DFT results

Compound	Symmetry	Case	Theory	Remark	Defect formation enthalpy ΔH_f [eV]
NaSrCuF6	P312	neutral Cu interstitial, 27-atom cell, from the pure elements	hybrid DFT (HSE06)	doubtful: it includes the strain energy of another functional's geometry	-2.72
Y4Se3S	Pm-3m, #221	neutral antisite sulfur on the selenium sublattice (S_{Se}), 32-site supercell, all Δμ = 0 relative to the elemental phases	vdW-DF-cx	doubtful: it includes the strain energy of another functional's geometry	-0.84